Calculated properties

diffusion of the pair of substitutional In and a vacancy on Al sites along the Σ5 (310)[001] symmetric tilt grain boundary in L12 Al3Sc / r2SCAN (remark: not checked against measurements) / E_segr vs the same defect in bulk Al3Sc (<0 = bound) -1.33 eV